Computed values

## amorphous Ga2O3, H atom (neighbours Ga at 1.52 Å (which has 4 O); nearest O at 2.39 and 2.53 Å) at an O vacancy with one H 2.5 Å away (charge -1; as H on metal; the missing O was bonded to 3 Ga; the metals nearest to the vacant site are Ga at 1.1 Å, Ga at 1.6 Å, Ga at 2.5 Å, Ga at 3.1 Å and Ga at 3.4 Å)
r2SCAN results
remark: such values missed their lab check, which had only other elements; a learned potential made the glass; metals trap two of the electrons
quadrupole coupling C_Q of ²H: 0.083 MHz
field-gradient asymmetry η: 0.04

## low-density a-InGaZnO4 (ρ = 5.53 g/cm³), H atom (neighbours Zn at 1.66 Å (which has 3 O), Zn at 1.68 Å (3 O); nearest O at 2.76 and 2.76 Å) at two interstitial H from a split H2 (charge 0; as one H on metal and a hydroxyl; the metals nearest to either H are Zn at 1.7 Å, Zn at 1.7 Å, Zn at 2.3 Å, Ga at 2.4 Å and Ga at 2.6 Å)
r2SCAN results
remark: such values missed their lab check, which had only other elements; a learned potential made the glass
quadrupole coupling C_Q of ²H: 0.054 MHz
field-gradient asymmetry η: 0.65

## non-crystalline Ga-Zn oxide of metal composition Ga:Zn = 5:1, H atom (neighbours Ga at 1.58 Å (which has 3 O), Ga at 2.13 Å (4 O); nearest O at 2.35 and 2.74 Å) at an O vacancy holding one H (charge +1; as H on metal; the missing O was bonded to 3 Ga; nearest metals Ga at 1.9 Å, Ga at 2.0 Å, Ga at 2.1 Å, Ga at 3.0 Å and Ga at 3.5 Å)
r2SCAN results
remark: such values missed their lab check, which had only other elements; a learned potential made the glass
quadrupole coupling C_Q of ²H: 0.082 MHz
field-gradient asymmetry η: 0.16

## amorphous In-Zn oxide (In:Zn = 1:3), H atom (neighbours Zn at 1.65 Å (which has 4 O), Zn at 1.77 Å (5 O); nearest O at 2.38 and 2.58 Å) at interstitial H (charge -1; as H on metal; nearest metals Zn at 1.7 Å, Zn at 1.8 Å, Zn at 2.4 Å, Zn at 3.0 Å and Zn at 3.3 Å)
HSE06 on r²SCAN geometries results
remark: such values missed their lab check, which had only other elements; a learned potential made the glass; it may ionize in a larger cell; usually not the lowest form at this charge
quadrupole coupling C_Q of ²H: 0.063 MHz
field-gradient asymmetry η: 0.25